DFT results

C15H14FNO2 (P-1) by r2SCAN+rVV10 → electron occupation of the 2p subshell per nitrogen atom 3.4, nitrogen 2p band centre (filled states only, valence band top at zero) -6.44 eV, electron occupation of the 2p subshell per fluorine atom 5.3, fluorine 2p band centre (filled states only, valence band top at zero) -6.21 eV
Hf5TaFe6 (Cmmm) by DFT-r2SCAN → electron occupation of the 5d subshell per hafnium atom 3.2, barycentre of the filled part of the Hf 5d band referenced to the Fermi energy -2.44 eV, electron occupation of the 5d subshell per tantalum atom 4.0, barycentre of the filled part of the Ta 5d band referenced to the Fermi energy -2.62 eV, electron occupation of the 3d subshell per iron atom 6.9, barycentre of the filled part of the Fe 3d band referenced to the Fermi energy -1.73 eV
C5H9NO (P21/c) by r2SCAN+rVV10 → electron occupation of the 2p subshell per carbon atom 2.8, carbon 2p band centre (filled states only, valence band top at zero) -4.83 eV, electron occupation of the 1s subshell per hydrogen atom 0.7, hydrogen 1s band centre (filled states only, valence band top at zero) -4.81 eV, electron occupation of the 2p subshell per oxygen atom 4.7, oxygen 2p band centre (filled states only, valence band top at zero) -2.68 eV
MnAuInTe3 (Cmcm) by r2SCAN+rVV10 → electron occupation of the 3d subshell per manganese atom 5.4, barycentre of the filled part of the Mn 3d band referenced to the Fermi energy -3.55 eV, electron occupation of the 5d subshell per gold atom 9.6, barycentre of the filled part of the Au 5d band referenced to the Fermi energy -4.68 eV, electron occupation of the 5s subshell per indium atom 1.5, barycentre of the filled part of the In 5s band referenced to the Fermi energy -4.81 eV
Ba2Pt6ZnGe (C2/m) by DFT-r2SCAN → electron occupation of the 5p subshell per barium atom 6.0, barycentre of the filled part of the Ba 5p band referenced to the Fermi energy -12.97 eV, electron occupation of the 5d subshell per platinum atom 9.2, barycentre of the filled part of the Pt 5d band referenced to the Fermi energy -2.77 eV, electron occupation of the 3d subshell per zinc atom 10, barycentre of the filled part of the Zn 3d band referenced to the Fermi energy -7.03 eV
Cs4KI5 (I4/mmm) by r2SCAN+rVV10 → electron occupation of the 5p subshell per cesium atom 6.0, cesium 5p band centre (filled states only, valence band top at zero) -6.85 eV, electron occupation of the 3p subshell per potassium atom 6.0, potassium 3p band centre (filled states only, valence band top at zero) -12.51 eV, electron occupation of the 5p subshell per iodine atom 5.8, iodine 5p band centre (filled states only, valence band top at zero) -0.40 eV
Ba6BiSb2As (P21/c) by r2SCAN+rVV10 → electron occupation of the 4p subshell per arsenic atom 5.0, arsenic 4p band centre (filled states only, valence band top at zero) -0.87 eV
Sc3RhGaAl2Si2 (Amm2) by DFT-r2SCAN → electron occupation of the 4p subshell per gallium atom 2.4, barycentre of the filled part of the Ga 4p band referenced to the Fermi energy -3.93 eV, electron occupation of the 3p subshell per aluminum atom 2.3, barycentre of the filled part of the Al 3p band referenced to the Fermi energy -3.97 eV, electron occupation of the 3p subshell per silicon atom 3.2, barycentre of the filled part of the Si 3p band referenced to the Fermi energy -3.44 eV
Ca2InGa6 (P-3m1) by DFT-r2SCAN → electron occupation of the 5s subshell per indium atom 1.0, barycentre of the filled part of the In 5s band referenced to the Fermi energy -6.15 eV, electron occupation of the 5p subshell per indium atom 2.3, barycentre of the filled part of the In 5p band referenced to the Fermi energy -3.49 eV, electron occupation of the 4s subshell per gallium atom 1.2, barycentre of the filled part of the Ga 4s band referenced to the Fermi energy -6.15 eV
Pd5TlP (P4/mmm) by DFT-r2SCAN → electron occupation of the 4d subshell per palladium atom 9.2, barycentre of the filled part of the Pd 4d band referenced to the Fermi energy -3.08 eV, electron occupation of the 6s subshell per thallium atom 1.3, barycentre of the filled part of the Tl 6s band referenced to the Fermi energy -7.12 eV, electron occupation of the 6p subshell per thallium atom 1.9, barycentre of the filled part of the Tl 6p band referenced to the Fermi energy -3.62 eV
Eu2MgIrO6 (P21/c) by DFT-r2SCAN → electron occupation of the 5d subshell per europium atom 1.1, barycentre of the filled part of the Eu 5d band referenced to the Fermi energy -4.33 eV, electron occupation of the 4f subshell per europium atom 6.4, barycentre of the filled part of the Eu 4f band referenced to the Fermi energy -0.84 eV, electron occupation of the 5d subshell per iridium atom 6.5, barycentre of the filled part of the Ir 5d band referenced to the Fermi energy -4.28 eV
LiAg2VS4 (I-42m) by DFT-r2SCAN → electron occupation of the 4d subshell per silver atom 9.7, silver 4d band centre (filled states only, valence band top at zero) -3.42 eV, electron occupation of the 3d subshell per vanadium atom 3.7, vanadium 3d band centre (filled states only, valence band top at zero) -2.81 eV, electron occupation of the 3p subshell per sulfur atom 4.8, sulfur 3p band centre (filled states only, valence band top at zero) -2.90 eV
YZrCu4Si4 (P4/mmm) by DFT-r2SCAN → electron occupation of the 4d subshell per yttrium atom 2.4, barycentre of the filled part of the Y 4d band referenced to the Fermi energy -3.15 eV, electron occupation of the 4d subshell per zirconium atom 3.2, barycentre of the filled part of the Zr 4d band referenced to the Fermi energy -2.80 eV, electron occupation of the 3d subshell per copper atom 9.7, barycentre of the filled part of the Cu 3d band referenced to the Fermi energy -4.27 eV
Na3NpO4(OH)2 (Fdd2) by DFT-r2SCAN → electron occupation of the 1s subshell per hydrogen atom 0.3, hydrogen 1s band centre (filled states only, valence band top at zero) -4.77 eV
Gd2Sc2Ga2O (I4/mmm) by DFT-r2SCAN → electron occupation of the 4s subshell per gallium atom 1.2, barycentre of the filled part of the Ga 4s band referenced to the Fermi energy -6.11 eV, electron occupation of the 4p subshell per gallium atom 2.6, barycentre of the filled part of the Ga 4p band referenced to the Fermi energy -1.38 eV, electron occupation of the 2p subshell per oxygen atom 4.9, barycentre of the filled part of the O 2p band referenced to the Fermi energy -6.25 eV
Nb3NiAl3Si2 (P-62m) by DFT-r2SCAN → electron occupation of the 4d subshell per niobium atom 4.6, barycentre of the filled part of the Nb 4d band referenced to the Fermi energy -2.62 eV, electron occupation of the 3d subshell per nickel atom 8.9, barycentre of the filled part of the Ni 3d band referenced to the Fermi energy -2.77 eV, electron occupation of the 3p subshell per aluminum atom 2.2, barycentre of the filled part of the Al 3p band referenced to the Fermi energy -4.38 eV
palladinite (PdO) by DFT-r2SCAN → electron occupation of the 4d subshell per palladium atom 8.6, barycentre of the filled part of the Pd 4d band referenced to the Fermi energy -2.90 eV, electron occupation of the 2p subshell per oxygen atom 4.9, barycentre of the filled part of the O 2p band referenced to the Fermi energy -5.60 eV
Cr2N (P-31m) by DFT-r2SCAN → electron occupation of the 3d subshell per chromium atom 4.8, barycentre of the filled part of the Cr 3d band referenced to the Fermi energy -2.56 eV, electron occupation of the 2p subshell per nitrogen atom 4.1, barycentre of the filled part of the N 2p band referenced to the Fermi energy -6.40 eV
RbCuHgSe2 (P2/c) by r2SCAN+rVV10 → electron occupation of the 4p subshell per rubidium atom 6.0, rubidium 4p band centre (filled states only, valence band top at zero) -11.14 eV, electron occupation of the 3d subshell per copper atom 9.8, copper 3d band centre (filled states only, valence band top at zero) -1.66 eV, electron occupation of the 5d subshell per mercury atom 10, mercury 5d band centre (filled states only, valence band top at zero) -6.85 eV
SrV2As2 (I4/mmm) by DFT-r2SCAN → electron occupation of the 3d subshell per vanadium atom 4.0, barycentre of the filled part of the V 3d band referenced to the Fermi energy -1.63 eV, electron occupation of the 4s subshell per arsenic atom 1.7, barycentre of the filled part of the As 4s band referenced to the Fermi energy -11.23 eV, electron occupation of the 4p subshell per arsenic atom 4.2, barycentre of the filled part of the As 4p band referenced to the Fermi energy -3.27 eV
La2RhZn6 (P-3m1) by DFT-r2SCAN → electron occupation of the 5d subshell per lanthanum atom 2.9, barycentre of the filled part of the La 5d band referenced to the Fermi energy -2.05 eV, electron occupation of the 4f subshell per lanthanum atom 0.2, barycentre of the filled part of the La 4f band referenced to the Fermi energy -1.44 eV, electron occupation of the 4d subshell per rhodium atom 8.6, barycentre of the filled part of the Rh 4d band referenced to the Fermi energy -2.07 eV
Tl2CdSiS4 (I-42m) by r2SCAN+rVV10 → electron occupation of the 6s subshell per thallium atom 1.8, thallium 6s band centre (filled states only, valence band top at zero) -4.16 eV, electron occupation of the 6p subshell per thallium atom 1.0, electron occupation of the 4d subshell per cadmium atom 10, cadmium 4d band centre (filled states only, valence band top at zero) -8.07 eV, electron occupation of the 3p subshell per silicon atom 2.2
CoPdSn4 (P4/mmm) by DFT-r2SCAN → electron occupation of the 5p subshell per tin atom 2.6, barycentre of the filled part of the Sn 5p band referenced to the Fermi energy -3.78 eV
TiPdPtGa (I-4m2) by DFT-r2SCAN → electron occupation of the 3d subshell per titanium atom 2.8, barycentre of the filled part of the Ti 3d band referenced to the Fermi energy -2.53 eV, electron occupation of the 4d subshell per palladium atom 9.2, barycentre of the filled part of the Pd 4d band referenced to the Fermi energy -3.99 eV, electron occupation of the 5d subshell per platinum atom 8.9, barycentre of the filled part of the Pt 5d band referenced to the Fermi energy -4.24 eV
La2IrCu (Amm2) by DFT-r2SCAN → electron occupation of the 3d subshell per copper atom 9.7, barycentre of the filled part of the Cu 3d band referenced to the Fermi energy -3.33 eV
UFe5Sn (Pnma) by DFT-r2SCAN → electron occupation of the 6d subshell per uranium atom 3.3, barycentre of the filled part of the U 6d band referenced to the Fermi energy -2.76 eV, electron occupation of the 5f subshell per uranium atom 3.0, barycentre of the filled part of the U 5f band referenced to the Fermi energy -0.65 eV, electron occupation of the 3d subshell per iron atom 6.7, barycentre of the filled part of the Fe 3d band referenced to the Fermi energy -2.48 eV
BaSrLaNbO6 (P222) by DFT-r2SCAN → electron occupation of the 5p subshell per barium atom 5.9, barium 5p band centre (filled states only, valence band top at zero) -10.81 eV, electron occupation of the 5d subshell per lanthanum atom 1.3, lanthanum 5d band centre (filled states only, valence band top at zero) -2.16 eV, electron occupation of the 4f subshell per lanthanum atom 0.3, lanthanum 4f band centre (filled states only, valence band top at zero) -1.10 eV
Na3Cr(BO3)(PO4) (P21/m) by r2SCAN+U → electron occupation of the 2p subshell per oxygen atom 5.1, oxygen 2p band centre (filled states only, valence band top at zero) -3.11 eV
Li10N3At (P-6m2) by DFT-r2SCAN → electron occupation of the 2p subshell per nitrogen atom 4.9, nitrogen 2p band centre (filled states only, valence band top at zero) -0.70 eV, electron occupation of the 6p subshell per astatine atom 5.5, astatine 6p band centre (filled states only, valence band top at zero) -3.47 eV
V5RhGe2 (P-4m2) by DFT-r2SCAN → electron occupation of the 3d subshell per vanadium atom 4.0, barycentre of the filled part of the V 3d band referenced to the Fermi energy -1.91 eV, electron occupation of the 4d subshell per rhodium atom 8.2, barycentre of the filled part of the Rh 4d band referenced to the Fermi energy -3.93 eV, electron occupation of the 4s subshell per germanium atom 1.3, barycentre of the filled part of the Ge 4s band referenced to the Fermi energy -10.11 eV
CaLaPd2Cu2 (P-3m1) by DFT-r2SCAN → electron occupation of the 3d subshell per copper atom 9.8, barycentre of the filled part of the Cu 3d band referenced to the Fermi energy -2.74 eV
C14H10Cl2N2 (P21/c) by r2SCAN+rVV10 → electron occupation of the 2p subshell per carbon atom 2.8, carbon 2p band centre (filled states only, valence band top at zero) -5.06 eV, electron occupation of the 1s subshell per hydrogen atom 0.7, hydrogen 1s band centre (filled states only, valence band top at zero) -6.05 eV, electron occupation of the 2p subshell per nitrogen atom 3.3, nitrogen 2p band centre (filled states only, valence band top at zero) -3.90 eV